DFT results

r2SCAN gives AlAg₅Zn₂ (space group I4/mmm) (at the lattice parameters of MgAg₅Zn₂) (remark: doubtful: the k-mesh, or the interpolation on it, may be too coarse) an electronic DOS in a window of about ±0.2 eV centered on the Fermi energy of 0.222 states/eV per atom.
HSE03 gives RuCo₂NiAl₄ (space group P4/mmm) an electronic DOS in a window of about ±0.2 eV centered on the Fermi energy of 0.235 states/eV per atom, a spin polarization near E_F of 8.38 % and a highest spin moment of any atom of 1.255 μ_B.